Computed values

Q: What does r2SCAN give for BaLi2Te6Y4 (No. 160)?
A: The a* minus b* in the CIE L*a*b* colour space is 29.